Calculations on a surface Ru atom (bonded to 6 Al and 4 Ru; level with the surface's top heavy atom; one of 8 alike) of clean RuAl(110) with PBEsol ΔSCF on r2SCAN+rVV10 geometries (remark: its lab check passed, but had no case like this) yield a ruthenium 3d5/2 core-electron binding energy shift (ΔCEBE) from the same level in the substrate of -0.12 eV.